According to r²SCAN+rVV10, GaCu3Te4 (space group No. 31) has a mean Bader charge (Cu) of 0.21 e, a mean Bader charge (Ga) of 0.64 e and a mean Bader charge (Te) of -0.32 e.

According to r2SCAN, In4PtPd2Ba (space group No. 166) has a width of hyperbolic range of 0.02 eV and a mean interband ε2 from 800 to 2500 nm of 31.